{"formula": "Pt4Pd5 intermetallic", "sg": "I4/mmm", "case": "2 GPa", "xc": "DFT (PBEsol)", "volume [Å³/atom]": 14.8}
{"formula": "LaSH", "sg": "P-6m2", "xc": "WC", "theoretical smallest direct gap [eV]": 2.351}
{"formula": "Lu2ScAlO6 (lutetium scandium aluminum oxide)", "sg": "C2/m", "case": "+3% uniaxial strain parallel to [010]", "xc": "DFT (PBEsol)", "theoretical smallest direct gap [eV]": 3.819}
{"formula": "AlN", "sg": "Fm-3m", "xc": "HSE06+BSE", "refractive index at 589 nm with excitons": 2.363, "experiment": "AlN (P63mc): refractive index 2.15 (infrared)"}
{"formula": "Hf6ZnBi2 intermetallic", "sg": "P-62m", "xc": "rev-vdW-DF2", "density of states within about 0.2 eV of the Fermi level [states/eV per atom]": 0.432}
{"formula": "HfPoSe4", "sg": "P2/m", "xc": "rVV10", "formation energy [eV/atom]": -0.65}
{"formula": "Rb6OSe2", "sg": "P-3m1", "xc": "MACE-MPA-0 (machine-learned potential)", "bulk modulus [GPa]": 14}
{"formula": "MnFe2MgN", "sg": "P4/mmm", "case": "-1% biaxial strain in the (001) plane", "xc": "DFT (PBEsol)", "remark": "doubtful", "magnetocrystalline anisotropy (positive for an easy axis) [meV/atom]": -0.027, "magnetocrystalline anisotropy per volume (positive for an easy axis) [MJ/m³]": -0.411}
{"formula": "CuC2N3", "sg": "Pnma", "case": "+1% biaxial strain in the (001) plane", "xc": "HSE06 hybrid DFT", "remark": "doubtful: it relaxed to a cell whose proportions differ from the given one's by over 8%", "theoretical smallest direct gap [eV]": 4.767, "energy relative to the unstrained cell [meV/atom]": -0.037, "mean in-plane stress, positive in tension [GPa]": -0.015}
{"formula": "Y3RuPb3Ge2 (yttrium ruthenium lead germanide)", "sg": "P-62m", "case": "at the lattice parameters of Y3RuGa3Ge2", "xc": "v2-sregTM", "remark": "doubtful", "density of states within about 0.2 eV of the Fermi level [states/eV per atom]": 0.437}
{"formula": "Cu3AlTe4 (copper aluminum telluride)", "sg": "I-42m", "case": "-1% uniaxial strain parallel to [001]", "xc": "PET-OMAD-S (machine-learned potential)", "volume [Å³/atom]": 25.7}
{"formula": "Zr3HfO8 (zirconium hafnium oxide)", "sg": "Pmm2", "xc": "DFT (PBEsol)", "volume [Å³/atom]": 11.0}